DFT results

We ran PBEsol ΔSCF on r2SCAN+rVV10 geometries on a Co atom (bonded to 6 C, and to 3 Ir of the surface) of intact adsorbed CoCp2 on bare Ir(111) slab (coverage 0.98 × 10¹⁴ cm⁻²) (remark: its lab check passed, but had no case like this; partly dissociated, with a bond stretched by over 18%; may be in another magnetic state; its calibration, in a metal, may not carry over; less sure for a transition metal in a compound) and found that its Co 2p3/2 binding energy (referenced to the Fermi level, calibrated to one measured line) is 778.30 eV.

We ran r2SCAN ΔSCF on r2SCAN+rVV10 geometries on a Co atom (in C8H17CoN2; bonded to 2 N, and to 2 O of the surface) of the adsorbed product of the step O-H* + Co(iPr-amd)2 → O-Co(iPr-amd)* + HiPr-amd (iPr-amd = N,N'-diisopropylacetamidinato) on hydroxylated α-cristobalite SiO₂(101) (single silanols, 4.9 OH/nm²) (coverage 0.61 × 10¹⁴ cm⁻²) (remark: its lab check passed, but had no case like this; its calibration, in a metal, may not carry over; the product may have lower forms; less sure, as electrons probably drifted into a level that the hole pulls down; about the mean of a spin-split line; functionals disagree widely; less sure for a transition metal in a compound) and found that its BE(Co 2p3/2) relative to E_vac of the surface prior to adsorption (single-line experimental calibration) is 786.08 eV.